Calculated properties

Task: estimate the r2SCAN result for oxygen vacancy with incorporated nitrogen near the interface between amorphous HfO2 and the amorphous SiO2 beneath it (1.2 Å from interface 1 on the amorphous HfO2 side) (remark: one site in one model; the passivant doesn't stay bonded at the defect; includes a wider rearrangement of the stack; an unsure charge correction; the same calculation in HSE06 missed its lab check).
Answer: (+5/+2) charge transition level above the VBM of amorphous HfO2 0.84 eV